Computed values

TiGaScZnO6 (P21/m) | r2SCAN meta-GGA | calculated direct band gap 1.72 eV
In2Ni2O7 (Imma) | HSE06 hybrid DFT | calculated direct band gap 2.26 eV
BaO (P63/mmc) | r2SCAN meta-GGA | calculated direct band gap 2.53 eV [lab value: BaO (NaCl type, Fm-3m): smallest direct gap 3.98 eV (single crystal, 2 K, direct gap at X point)]
AgMgPS4 (Pc) | HSE06 hybrid DFT | calculated direct band gap 3.22 eV
AlGaS3 (P321) | HSE06 hybrid DFT | calculated direct band gap 2.86 eV
HfY2O5 (Cmcm) | HSE06 hybrid DFT | calculated direct band gap 5.94 eV | calculated band gap with SOC 5.79 eV
BeCdSi2N4 (I-4) | HSE06 hybrid DFT | calculated direct band gap 4.97 eV | calculated band gap with SOC 4.44 eV | density 4.83 g cm⁻³ | formation energy ΔEcp relative to the most competing phases 213 meV atom⁻¹
Ac3KGeTe3 (R3m) | HSE06 hybrid DFT | calculated direct band gap 0.52 eV | calculated band gap with SOC 0.49 eV
copper(I) perrhenate (P2/c) | r2SCAN+U+rVV10 | calculated direct band gap 0.74 eV
lithium nitridotungstate (P42/nmc) | HSE06 hybrid DFT | calculated direct band gap 4.32 eV | calculated band gap with SOC 4.28 eV
Al2MgSiN4 (Pc) | HSE06 hybrid DFT | calculated direct band gap 5.50 eV | density 3.22 g cm⁻³ | formation energy ΔEcp relative to the most competing phases 27 meV atom⁻¹
AcYN2 (Pna21) | r2SCANh | calculated direct band gap 2.13 eV | calculated band gap with SOC 1.98 eV | density 6.78 g cm⁻³ | formation energy ΔEcp relative to the most competing phases 107 meV atom⁻¹
Ga3Cu3Si5P8S4 (I-4) | HSE06 hybrid DFT | calculated direct band gap 1.96 eV | density 3.51 g cm⁻³ | formation energy ΔEcp relative to the most competing phases 20 meV atom⁻¹
ZnBaAsF (P4/nmm) | HSE06 hybrid DFT | calculated direct band gap 1.00 eV | calculated band gap with SOC 0.89 eV
lithium bichromate (P-1) | HSE06 hybrid DFT | calculated direct band gap 3.86 eV
ordered Hg0.75Cd0.25Te (P-43m) | HSE06 hybrid DFT | calculated direct band gap 0.33 eV | calculated band gap with SOC 0.00 eV
VAgK2Se4 (Fddd) | HSE06 hybrid DFT | calculated direct band gap 2.00 eV | calculated band gap with SOC 1.91 eV
Nb3BiNa11KO16 (Cm) | HSE06 hybrid DFT | calculated direct band gap 3.95 eV
SF8 (R-3) | HSE06 hybrid DFT | calculated direct band gap 7.14 eV
MgCd2ZnS4 (I-4) | HSE06 hybrid DFT | calculated direct band gap 2.94 eV | calculated band gap with SOC 2.93 eV
Au4SnS2F4 (P4/mnc) | HSE06 hybrid DFT | calculated direct band gap 2.02 eV
Ba3(O2)7 (C2/m) | r2SCAN+rVV10 | calculated direct band gap 0.66 eV
CdCuLiSiSe2S2 (Pc) | HSE06 hybrid DFT | calculated direct band gap 2.39 eV | calculated band gap with SOC 2.37 eV
LaB3O6 (C2/c) | r2SCAN meta-GGA | calculated direct band gap 5.46 eV